We ran r²SCAN+U on Ca2MnTaO6 (space group No. 11) (for T = 600 K) and found that its frequency below which heat is carried in 100 nm grains (50%) is 83 cm-1 and its frequency below which heat is carried in 100 nm grains (90%) is 397 cm-1.
When La3AsO3 (space group No. 12) (for T = 600 K) is calculated with r²SCAN, the frequency below which heat is carried in 100 nm grains (50%) is 61 cm-1 and the frequency below which heat is carried in 100 nm grains (90%) is 170 cm-1.
When 51R-SiC (space group No. 160) (for T = 600 K) is calculated with r²SCAN, the frequency below which heat is carried in 100 nm grains (50%) is 290 cm-1 and the frequency below which heat is carried in 100 nm grains (90%) is 472 cm-1.
We ran r²SCAN on Ba2RhNbO6 (space group No. 194) (for T = 300 K) and found that its frequency below which heat is carried in 100 nm grains (50%) is 75 cm-1 and its frequency below which heat is carried in 100 nm grains (90%) is 278 cm-1.